Calculated properties

monoclinic VNiO₄ in C2/m, #12 / r2SCAN / ΔEf -1.86 eV per atom
orthorhombic LaSb₃O₉ in Cmcm, #63 / r2SCAN / ΔEf -2.01 eV per atom
rhombohedral PtNiO₂ in R3̄m, #166 / r2SCAN / ΔEf -0.92 eV per atom
orthorhombic InRh₂Ca₆ in Immm, #71 / r2SCAN / ΔEf -0.39 eV per atom
Dy2BC in C2/m / r2SCAN / ΔEf -0.55 eV per atom
ZnIn2SnP4 in I-42m / r²SCAN+rVV10 / ΔEf -0.30 eV per atom
enargite-type copper thiophosphate / HSE06 / ΔEf -0.40 eV per atom
orthorhombic HgAgTeF in Pmma, #51 / r2SCAN / ΔEf -0.68 eV per atom
monoclinic NaSbP₂Se₆ in P2₁, #4 / r²SCAN+rVV10 / ΔEf -0.39 eV per atom
cubic MgLa₃N in Pm3̄m, #221 / r2SCAN / ΔEf -0.71 eV per atom
tetragonal sodium perruthenate in I4₁/a, #88 / r2SCAN / ΔEf -1.17 eV per atom
monoclinic Rh₂Y₂Ge in C2/c, #15 / r2SCAN / ΔEf -0.94 eV per atom
tetragonal Mn₂Nd₂BaO₇ in I4/mmm, #139 / r2SCAN / ΔEf -2.97 eV per atom
antiperovskite Mn3InN in Pm-3m / r2SCAN / ΔEf -0.34 eV per atom
rhombohedral Mg₃Te₂Se in R3̄m, #166 / r²SCAN+rVV10 / ΔEf -1.13 eV per atom
triclinic Cu₅Li₂Si₄O₁₄ in P1̄, #2 / r²SCAN+U / ΔEf -2.10 eV per atom
orthorhombic Zr₃SiO in Cmcm, #63 / r2SCAN / ΔEf -1.64 eV per atom
HfZrCO in R3m / r2SCAN / ΔEf -1.95 eV per atom
Bi2Ga4O9 in Pbam / r2SCAN / ΔEf -1.84 eV per atom
trigonal PbRbIO₆ in P312, #149 / HSE06 / ΔEf -0.70 eV per atom
rhombohedral ZnGeS₃O₁₂ in R3c, #161 / r2SCAN / ΔEf -1.45 eV per atom
orthorhombic CuPdHf₄ in Cmmm, #65 / r2SCAN / ΔEf -0.33 eV per atom
monoclinic Ir₃Ba₄O₁₀ in P2₁/c, #14 / r2SCAN / ΔEf -1.97 eV per atom
tetragonal Sn₄Se₄I in I4/m, #87 / r²SCAN+rVV10 / ΔEf -0.43 eV per atom